DFT results

The H-C pair (H_i–C_Si) in 3C-SiC in F-43m, #216 (most stable geometry for each charge state) was studied in DD-r²SCAN (remark: not checked against measurements), where its lowest principal value of the elastic dipole (positive if it expands the crystal) (charge 0) equals -13.4 eV, its middle principal value of the elastic dipole (positive if it expands the crystal) (charge 0) equals -13.4 eV and its highest principal value of the elastic dipole (positive if it expands the crystal) (charge 0) equals 13.9 eV. Within DD-r²SCAN, Zr-site Ni in monoclinic ZrO2 in P21/c, #14 (most stable geometry for each charge state) (remark: the supercell may bias an open shell's anisotropy; not checked against measurements) is found to have a lowest principal value of the elastic dipole (positive if it expands the crystal) (charge -2, Fermi level at the valence band top) of -4.5 eV, a middle principal value of the elastic dipole (positive if it expands the crystal) (charge -2, Fermi level at the valence band top) of -0.1 eV and a highest principal value of the elastic dipole (positive if it expands the crystal) (charge -2, Fermi level at the valence band top) of 7.6 eV. Within HSE06, Si on Hf's site next to interstitial H in HfZrO4 in Pc (an ordered alloy, in its lowest form at each charge) (remark: not checked against measurements) is found to have a lowest principal value of the elastic dipole (positive if it expands the crystal) (charge -1, Fermi level at the valence band top) of 8.5 eV, a middle principal value of the elastic dipole (positive if it expands the crystal) (charge -1, Fermi level at the valence band top) of 9.3 eV and a highest principal value of the elastic dipole (positive if it expands the crystal) (charge -1, Fermi level at the valence band top) of 13.5 eV. Within r2SCAN, the N–vacancy pair (v_Si–N_Si) in Si (at the global minimum of its migration energy profile) (remark: this method missed its lab check) is found to have a lowest principal value of the elastic dipole (positive if it expands the crystal) (charge -1, Fermi level at the valence band top) of -26.0 eV, a middle principal value of the elastic dipole (positive if it expands the crystal) (charge -1, Fermi level at the valence band top) of -26.0 eV and a highest principal value of the elastic dipole (positive if it expands the crystal) (charge -1, Fermi level at the valence band top) of -5.9 eV. Substitutional Co in cubic diamond (C) (most stable geometry for each charge state) was studied in DD-r²SCAN, where its lowest principal value of the elastic dipole (positive if it expands the crystal) (charge -1, Fermi level at the valence band top) equals 16.3 eV, its middle principal value of the elastic dipole (positive if it expands the crystal) (charge -1, Fermi level at the valence band top) equals 30.1 eV and its highest principal value of the elastic dipole (positive if it expands the crystal) (charge -1, Fermi level at the valence band top) equals 30.1 eV. The H-C pair (H_i–C_O) in monoclinic HfO2 (most stable geometry for each charge state) was studied in DD-r²SCAN (remark: not checked against measurements), where its lowest principal value of the elastic dipole (positive if it expands the crystal) (charge +3, Fermi level at the valence band top) equals -2.1 eV, its middle principal value of the elastic dipole (positive if it expands the crystal) (charge +3, Fermi level at the valence band top) equals 8.2 eV and its highest principal value of the elastic dipole (positive if it expands the crystal) (charge +3, Fermi level at the valence band top) equals 14.6 eV. N on O's site next to interstitial H in wurtzite ZnO in P63mc (in its lowest form at each charge) was studied in HSE06 (remark: not checked against measurements), where its lowest principal value of the elastic dipole (positive if it expands the crystal) (charge 0) equals -0.3 eV, its middle principal value of the elastic dipole (positive if it expands the crystal) (charge 0) equals 3.9 eV and its highest principal value of the elastic dipole (positive if it expands the crystal) (charge 0) equals 4.4 eV. Within HSE06, Si-site Pt in beta-Si3N4 (most stable geometry for each charge state) (remark: the supercell may bias an open shell's anisotropy; not checked against measurements) is found to have a lowest principal value of the elastic dipole (positive if it expands the crystal) (charge +1, Fermi level at the valence band top) of 0.0 eV, a middle principal value of the elastic dipole (positive if it expands the crystal) (charge +1, Fermi level at the valence band top) of 9.3 eV and a highest principal value of the elastic dipole (positive if it expands the crystal) (charge +1, Fermi level at the valence band top) of 18.0 eV. The vacancy-Ta pair (v_Ti–Ta_Ti) in TiN (at the global minimum of its migration energy profile) was studied in PBEsol (remark: not checked against measurements), where its lowest principal value of the elastic dipole (positive if it expands the crystal) equals -1.3 eV, its middle principal value of the elastic dipole (positive if it expands the crystal) equals -0.9 eV and its highest principal value of the elastic dipole (positive if it expands the crystal) equals -0.4 eV. A missing O atom in bixbyite In2O3 (most stable geometry for each charge state) was studied in DD-r²SCAN (remark: the supercell may bias an open shell's anisotropy; not checked against measurements), where its lowest principal value of the elastic dipole (positive if it expands the crystal) (charge +1, Fermi level at the valence band top) equals 0.3 eV, its middle principal value of the elastic dipole (positive if it expands the crystal) (charge +1, Fermi level at the valence band top) equals 2.4 eV and its highest principal value of the elastic dipole (positive if it expands the crystal) (charge +1, Fermi level at the valence band top) equals 3.8 eV. The H-H pair (H_i–H_i) in cuprite (Cu2O) (most stable geometry for each charge state) was studied in HSEsol (remark: not checked against measurements), where its lowest principal value of the elastic dipole (positive if it expands the crystal) (charge 0) equals 5.9 eV, its middle principal value of the elastic dipole (positive if it expands the crystal) (charge 0) equals 7.4 eV and its highest principal value of the elastic dipole (positive if it expands the crystal) (charge 0) equals 13.1 eV. Within DD-r²SCAN, Mg-site Li in MgO (most stable geometry for each charge state) (remark: the supercell may bias an open shell's anisotropy; not checked against measurements) is found to have a lowest principal value of the elastic dipole (positive if it expands the crystal) (charge 0) of 0.6 eV, a middle principal value of the elastic dipole (positive if it expands the crystal) (charge 0) of 0.6 eV and a highest principal value of the elastic dipole (positive if it expands the crystal) (charge 0) of 1.6 eV. Within DD-r²SCAN, the H-F pair (H_i–F_O) in sinoite (Si2N2O) (most stable geometry for each charge state) (remark: not checked against measurements) is found to have a lowest principal value of the elastic dipole (positive if it expands the crystal) (charge -2, Fermi level at the valence band top) of -7.1 eV, a middle principal value of the elastic dipole (positive if it expands the crystal) (charge -2, Fermi level at the valence band top) of 5.6 eV and a highest principal value of the elastic dipole (positive if it expands the crystal) (charge -2, Fermi level at the valence band top) of 10.5 eV. Within PBEsol, Co in an interstitial position in InGaZnO4 in P2/m, #10 (ordered cations, minimum-energy point on the diffusion path) (remark: a rival form or path lies close; the supercell may bias an open shell's anisotropy; not checked against measurements) is found to have a lowest principal value of the elastic dipole (positive if it expands the crystal) (charge +2, Fermi level at the valence band top) of 8.7 eV, a middle principal value of the elastic dipole (positive if it expands the crystal) (charge +2, Fermi level at the valence band top) of 13.8 eV and a highest principal value of the elastic dipole (positive if it expands the crystal) (charge +2, Fermi level at the valence band top) of 31.5 eV. Al-site Ir in alpha-Al2O3 (most stable geometry for each charge state) was studied in HSE06 (remark: not checked against measurements), where its lowest principal value of the elastic dipole (positive if it expands the crystal) (charge 0) equals 10.3 eV, its middle principal value of the elastic dipole (positive if it expands the crystal) (charge 0) equals 11.1 eV and its highest principal value of the elastic dipole (positive if it expands the crystal) (charge 0) equals 11.1 eV. F on O's site next to N on O's site in cubic Y2O3 in Ia-3 (in its lowest form at each charge) was studied in r2SCAN (remark: the pair may not be bound; the supercell may bias an open shell's anisotropy; not checked against measurements), where its lowest principal value of the elastic dipole (positive if it expands the crystal) (charge +3, Fermi level at the valence band top) equals 1.9 eV, its middle principal value of the elastic dipole (positive if it expands the crystal) (charge +3, Fermi level at the valence band top) equals 7.3 eV and its highest principal value of the elastic dipole (positive if it expands the crystal) (charge +3, Fermi level at the valence band top) equals 12.4 eV.